Calculations on the (010) face of La₄O₄Se₂S (Amm2) (terminated by S (out of La₄O₄Se₂S), with La₄O₄S (out of La₄O₄Se₂S) and La₄O₄Se₂S beneath, from the bulk band edges) with DFT (r2SCAN) yield an E_vac − E_VBM of 4.98 eV. Calculations on the (001) face of BaSr₃Ti₄O₁₂ (P4/mmm) (BaO-terminated, with TiO₂ beneath, from the bulk band edges) with hybrid DFT (HSE06) yield an E_vac − E_VBM of 3.66 eV.